First-principles data

- InFeSc$_4$ [No. 15]: DFT (r2SCAN) Weiss temperature θ$_W$ 484 K
- MnGe$_2$ [No. 140]: DFT (r2SCAN) (remark: With all its spins parallel, the crystal lies 18 meV per spin above this order in r2SCAN, which is far more than in the model. So its spins don't follow the model, and none of these values can be relied on) Weiss temperature θ$_W$ 267 K
- NaLiCoO3 [C2/c]: DFT (r2SCAN) Weiss temperature θ$_W$ -99 K
- AlZn$_3$V$_3$ [No. 176]: DFT (r2SCAN) (remark: The state that began with all its spins parallel has moments of quite other sizes, and lies 35 meV per spin above this order in r2SCAN, which is far less than in the model. So its spins don't follow the model, and none of these values can be relied on) Weiss temperature θ$_W$ -599 K